Computed values

| Formula | Space group | Case | Method | Remark | Result |
|---|---|---|---|---|---|
| In-Zn-O in the amorphous phase (In:Zn at. ratio 1:5) | - | Zn atom (bonded to 5 O at 1.93 to 2.34 Å), quenched structure 2, no defects | LAK on r2SCAN geometries | such values missed their lab check; a learned potential made the glass | ⁶⁷Zn quadrupolar coupling constant C_Q -21.0 MHz |
| Si(111), with one Cl on each top Si atom, after adsorbing 1.7 Cl per nm² | - | 1.15 nm² cell | RPBE//r2SCAN+rVV10 | a rebuilt layer, which a real surface needn't reach; r2SCAN+rVV10 missed its lab check on level shifts | surface-modification-induced change in vacuum level relative to the electrostatic potential at the slab center 0.16 eV |
| gas-phase dissociative ionization e⁻ + WO2(OEt)2 → WO(OEt)2⁺ + O + 2 e⁻ | - | - | ωB97M-V//ωB97X-D3(BJ) | not checked against measurements | thermodynamic threshold energy at 0 K 13.93 eV |
| IGZO (InGaZnO4) | P2/m, no. 10 | indium–oxygen divacancy (V(In)–V(O)), ordered rows of Ga and Zn, defect charge -1, sites: O (1 × O–Zn 1.98 Å, 3 × O–In 2.15–2.17 Å) and In (6 × In–O 2.15–2.21 Å) | r2SCAN | such values missed their lab check | initial-state O 1s core-level shift ΔEB with respect to the perfect crystal for the atom at 3.6 Å from the defect centre -0.21 eV; initial-state O 1s core-level shift ΔEB with respect to the perfect crystal for the atom at 3.7 Å from the defect centre -0.13 eV |
| TiSi | Pnma | interstitial C, another low site, C next to 4 Ti and 2 Si, 1.78 Å from the nearest ideal Ti site | r2SCAN | not checked against measurements | E − E_ref (no ZPE, ref. = most stable site in r2SCAN, with C adjacent to 2 Si + 4 Ti) 0.01 eV |
| HF2⁻-mediated Si–N bond scission in the SiBN model cluster Si(NH2)3-NHBH2 in water | - | 3 additional explicit water molecules, 1 M etchant, associative mechanism | ωB97M-V/SMD//B3LYP-D4 | this method missed its lab check | electronic energy of the post-reaction complex with respect to the separated reactants -121.5 kJ/mol |
| interstitial N at the coincidence interface of Al-terminated θ-CuAl2(001) with two sheets of graphene | - | interfacial area of 1.08 nm² per solute, 3:20 surface-cell matching, rotated 15°, strains of 3.5% and -0.4% applied to the graphene | rev-vdW-DF2 | the same calculation in r2SCAN missed its lab check; an idealized interface, with no sites tried inside the graphene | Rice-Wang strengthening energy per solute atom (positive = strengthening, negative = embrittling), solute remaining on the CuAl2 surface -0.12 eV |
| gas-phase dissociative attachment (e + SiF2(NH3) → NH3 + SiF2⁻) | - | - | B2GP-PLYP-D3(BJ)//ωB97X-D3(BJ) | not checked against measurements | thermodynamic threshold energy at 0 K 0.37 eV |
| decomposition of surface-bound SiH3SiH2SiH2 to surface-bound SiH3SiH2 and SiH2 on silicon-terminated Mo5Si3(110) | - | - | optB88-vdW//rev-vdW-DF2 | not checked against measurements; a bond is so stretched that an adsorbate may be little more than its pieces | surface reaction energy ΔE, each adsorbate in its own cell -0.71 eV |
| Ta(NH3)Br5(ads) → Ta(NH2)Br5(ads) + H(ads) on ε-TaN(10-11) (N termination) | - | - | optB88-vdW//rev-vdW-DF2 | this method puts whole depositions too far uphill | surface reaction energy ΔE, each adsorbate in its own cell -1.31 eV |
| θ-alumina | C2/m, no. 12 | aluminum–oxygen divacancy (V(Al)–V(O)), charge -2, spin 1/2, on the Al site with 4 O at a mean 1.77 Å and the O site with 3 Al at a mean 1.83 Å, about Cs symmetry, nucleus: O with 3 Al at 1.77 to 1.89 Å, 1.86 Å from the atom with the most spin, mean of 2 alike | r2SCAN on HSE06 geometries | in a test radical the isotropic part was over 25% off the all-electron value | isotropic part of the ¹⁷O hyperfine tensor -19.2 MHz; anisotropic ¹⁷O hyperfine coupling constant b (A∥ = a + 2b) -2.33 MHz |
| gas-phase dissociative electron attachment e⁻ + tBuCOOH → tBu⁻ + HOCO | - | parent molecule: pivalic acid | PBE0-D3(BJ)//ωB97X-D3(BJ) | not checked against measurements | thermodynamic threshold energy at 0 K 3.88 eV |